Calculated properties

ZrSrTeO6 (P312, No. 149) by r2SCAN → atomic volume 15 Å3/atom